DFT results

According to Boltzmann equation in r2SCAN+rVV10, Sn3TeSe2 (space group Pnma) (temperature: 300) has a mean lattice thermal conductivity at 300 K by the Boltzmann equation in r2SCAN of 1.11 W/(m K), a lattice thermal conductivity in its worst direction at 300 K by the Boltzmann equation in r2SCAN of 0.54 W/(m K), a ratio of the best direction's lattice thermal conductivity to the worst's at 300 K by the Boltzmann equation in r2SCAN of 3.62, a mean width of the phonons, as a share of their frequency, at 300 K by the Boltzmann equation in r2SCAN of 1.88 % and a share of the lattice thermal conductivity that is tunnelling between modes at 300 K by the Boltzmann equation in r2SCAN of 10.73 %.
At the r2SCAN+U level, CuFNbO3 (space group P-1) shows a free path beyond which half of the heat is carried at 300 K by the Boltzmann equation in r2SCAN+U of 26.7 nm and a share of the heat-carrying phonons' scattering that is by four-phonon collisions at 300 K by the Boltzmann equation in r2SCAN+U of 11.3 %.